Task: estimate the PBEsol result for RaPbTeO6 (P312).
Answer: volume 17.2 Å³ per atom